- AlN(10-10), with one NH2 on each top Al and one H on each top N, after adsorbing 6.5 HF per nm², in-plane supercell area: 0.93 nm2: r2SCAN+rVV10 valence band edge of the top half of the slab, referenced to the vacuum level -5.71 eV, E_LUMO − E_vac for the upper half of the slab -0.72 eV
- initially pristine α-quartz SiO2(0001) siloxane surface in which 3.5 oxygen atoms per nm² have each been exchanged for 2 Cl, in-plane supercell area: 1.44 nm2: r2SCAN+rVV10 (remark: a rebuilt layer, which a real surface needn't reach) valence band edge of the top half of the slab, referenced to the vacuum level -8.57 eV, E_LUMO − E_vac for the upper half of the slab -2.18 eV
- initially bare amorphous HfO2, after replacing 10.0 O per nm² by S, 1.20 nm² cell: HSE06//r2SCAN+rVV10 (remark: a rebuilt layer, which a real surface needn't reach; one patch of a glass that a learned potential made; the slab may be too thin) valence band edge of the top half of the slab, referenced to the vacuum level -7.15 eV, E_LUMO − E_vac for the upper half of the slab -4.36 eV
- β-Si3N4(0001) with 6.0 OH and 6.0 NH per nm², after replacing 2.0 OH per nm² by F, 1.50 nm² cell: r2SCAN+rVV10 (remark: the starting surface has a lower form) valence band edge of the top half of the slab, referenced to the vacuum level -6.58 eV, E_LUMO − E_vac for the upper half of the slab -1.25 eV
- initially bare Si0.5Ge0.5(100), with buckled dimers (p(2×2)), after adsorbing 3.3 HF per nm², in-plane supercell area: 1.23 nm2: r2SCAN+rVV10 (remark: one random arrangement of the alloy; this method missed its lab check on level shifts) valence band edge of the top half of the slab, referenced to the vacuum level -5.71 eV, E_LUMO − E_vac for the upper half of the slab -4.39 eV
- F adsorbed on clean InP(110), coverage 20.4 nm⁻², in-plane supercell area: 1.47 nm2: r2SCAN+rVV10 (remark: a rebuilt layer, which a real surface needn't reach; this method missed its lab check on level shifts) valence band edge of the top half of the slab, referenced to the vacuum level -5.86 eV, E_LUMO − E_vac for the upper half of the slab -4.14 eV
- OH-terminated a-Al2O3 (rearranged) after substitution of Br for 5.4 OH per nm², in-plane supercell area: 1.11 nm2: r2SCAN+rVV10 (remark: a rebuilt layer, which a real surface needn't reach; one patch of a glass that a learned potential made) valence band edge of the top half of the slab, referenced to the vacuum level -7.38 eV, E_LUMO − E_vac for the upper half of the slab -3.68 eV
- H-terminated Si(110) (one H per top Si atom) with 4.8 H per nm² replaced by F, in-plane supercell area: 1.25 nm2: r2SCAN+rVV10 (remark: this method missed its lab check on level shifts) valence band edge of the top half of the slab, referenced to the vacuum level -5.63 eV, E_LUMO − E_vac for the upper half of the slab -4.43 eV
- clean rutile TiO2(110) surface after O → 2 Cl exchange at 2.6 O sites per nm², in-plane supercell area: 1.15 nm2: HSE06//r2SCAN+rVV10 (remark: a rebuilt layer, which a real surface needn't reach; sensitive to the slab's thickness) valence band edge of the top half of the slab, referenced to the vacuum level -8.81 eV, E_LUMO − E_vac for the upper half of the slab -5.60 eV
- initially bare wurtzite ZnO(10-10), after adsorbing 17.9 H per nm², 1.34 nm² cell: r2SCAN+rVV10 (remark: a rebuilt layer, which a real surface needn't reach) valence band edge of the top half of the slab, referenced to the vacuum level -6.42 eV, E_LUMO − E_vac for the upper half of the slab -3.67 eV
- HF/hydroxylated In2O3(111) (bixbyite, 1.1 HF per nm² adsorbed on a surface with 3.4 bridging OH per nm²), in-plane supercell area: 1.78 nm2: r2SCAN+rVV10 (remark: a rebuilt layer, which a real surface needn't reach) valence band edge of the top half of the slab, referenced to the vacuum level -6.31 eV, E_LUMO − E_vac for the upper half of the slab -4.56 eV
- a rearranged form of bare β-Ga2O3(010), after adsorbing 10.2 HBr per nm², 1.37 nm² cell: r2SCAN+rVV10 (remark: a rebuilt layer, which a real surface needn't reach) valence band edge of the top half of the slab, referenced to the vacuum level -7.58 eV, E_LUMO − E_vac for the upper half of the slab -4.26 eV
- GaN(0001), with OH on three in four of the top Ga atoms and H2O on the rest, after replacing 5.7 OH per nm² by F, 1.05 nm² cell: HSE06//r2SCAN+rVV10 (remark: the polar slab has an unscreened field; the starting surface has a lower form) valence band edge of the top half of the slab, referenced to the vacuum level -8.23 eV, E_LUMO − E_vac for the upper half of the slab -4.00 eV